First-principles data

At the PBEsol level, SrCaNCl in R-3m, No. 166 shows a G_Hill of 35.74 GPa, a VRH Young's modulus of 88.97 GPa, an elastic modulus C11 of 113.8 GPa, an elastic modulus C12 of 35.50 GPa and an elastic modulus C13 of 30.43 GPa.
At the LDA level, LuPtSi in Pnma, No. 62 (on the lattice of HfPtSi) shows an electronic density of states near the Fermi level (within about 0.4 eV) of 0.507 states/eV per atom.
According to PBEsol, HfTiRuPtSb2 in Cc (+0.8% uniaxial strain along [010]) (remark: without LO-TO splitting) has a highest optical phonon frequency at Γ of 252 cm^-1.
At the PBEsol level, manganese(II) oxide in R3m, No. 160 shows a ρ_calc of 4.858 g/cc, an average nearest-neighbor distance of 1.927 Å, a cell length a of 3.355 Å, a length of lattice vector c of 7.464 Å and a mean Mn-site bond distance (CN = 4) of 1.994 Å. Experimentally, MnO (rocksalt, Fm-3m) has a density of 5.45 g/cm³.